First-principles data

Formula & Symmetry & Theory & Number of 3d electrons per scandium atom in filled states & Normalized first moment of the occupied Sc 3d projected density of states about E$_{F}$ [eV] & Number of 5d electrons per platinum atom in filled states & Normalized first moment of the occupied Pt 5d projected density of states about E$_{F}$ [eV] & Number of 3d electrons per copper atom in filled states & Normalized first moment of the occupied Cu 3d projected density of states about E$_{F}$ [eV] \\
\hline
Sc$_{2}$Pt$_{3}$Cu$_{3}$ & Pmmm, orthorhombic & DFT-r2SCAN & 1.9 & -3.68 & 9.0 & -4.07 & 9.7 & -3.38 \\